DFT results

Within CCSD(T)//ωB97X-D3(BJ), the dissociative attachment process e + GaHCl → Cl⁻ + GaH in the gas phase (remark: not checked against measurements) is found to have a 0 K thermochemical threshold energy of -0.68 eV.
the gas-phase dissociative ionization e⁻ + AsH2(NMe2) → AsH(NMe2)⁺ + H + 2 e⁻ was studied in B2GP-PLYP-D3(BJ)//ωB97X-D3(BJ) (remark: not checked against measurements), where its 0 K thermochemical threshold energy equals 9.44 eV.